Calculated properties

rock-salt magnesium oxide, substitutional Cu on the Mg site, charge +1, spin 1, about Oh symmetry, nucleus: Mg with 6 O at 2.08 to 2.11 Å, 2.98 Å from the atom with the most spin, mean of 12 alike
functional: DD-PBE0 on HSE06 geometries
remark: the sign means little, as η is near 1
e²qQ/h for ²⁵Mg: -1.01 MHz